First-principles data

We ran rev-vdW-DF2 on aluminum with 2 CH<sub>3</sub>CH(CH<sub>2</sub>)CH<sub>3</sub> ligands on the Al/Sc-terminated Al<sub>3</sub>Sc(111) surface and found that its q<sub>ads</sub> (Bader) is -0.05 e, its ΔΦ<sub>ads</sub> at an area of 1.16 nm² per adsorbate is -0.31 eV and its highest unscaled harmonic adsorbate frequency ω<sub>max</sub> is 2998 1/cm.